DFT results

[SCAN] Al3NbMo4 [P4/mmm]: calculated band-gap energy = 0.00 eV